crystal & case & functional & remark & E_TS(covered) − E_TS(clean), both relative to the gas phase [eV] \\
\hline
reaction Ru(tmm)(CO)3* → Ru(tmm)(CO)2* + CO* on Al-terminated RuAl(100) precovered with 14.9 Al per nm² & 1.61 nm² cell, tmm: trimethylenemethane & rev-vdW-DF2 & this method missed its lab check on clean surfaces' barriers; the saddle has no imaginary mode on a rigid slab; the surface itself rearranges; the layer is metastable; it binds differently on the clean surface & -1.01 \\
elementary step HCl* → Cl* + H* on the Si-terminated Mo3Si(110) surface bearing 8.9 pre-adsorbed Cl per nm² & 1.35 nm² surface supercell & rev-vdW-DF2 & this method missed its lab check on clean surfaces' barriers; the layer rearranges into a higher form than its reference, and a lower one may exist; the clean surface's value is doubtful & 1.25 \\
reaction SiHCl3* → SiHCl2* + Cl* on Si-terminated IrSi(011) (axes b < a < c) precovered with 2.5 CH2CHCH2 per nm² & 1.57 nm² surface supercell & rev-vdW-DF2 & this method missed its lab check on clean surfaces' barriers; the barrier may be too high, as the path starts above the reactants' lowest state; the layer rearranges into a higher form than its reference, and a lower one may exist; the clean surface's value is doubtful; the saddle is mainly another motion than the bond's breaking; further bonds break past the saddle & 0.68 \\
the reaction Al(CH3)3* → Al(CH3)2* + CH3* on Rh(111) precovered with 1.3 hfac per nm² & 1.57 nm² cell, hfac: hexafluoroacetylacetonate & optB88-vdW//rev-vdW-DF2 & the same calculation in rev-vdW-DF2 missed its lab check on clean surfaces' barriers; the clean surface's cell may differ in width & -0.15 \\